At the r2SCAN level, copper at the Σ5 (210)[001] symmetric tilt grain boundary in fcc aluminum (Al-site substitution, d = 2.9 Å from the GB plane, GB area per solute 0.89 nm²) (remark: this method missed its lab check) shows a solute segregation energy, referenced to a substitutional site in bulk Al (negative values favour segregation) of 0.01 eV.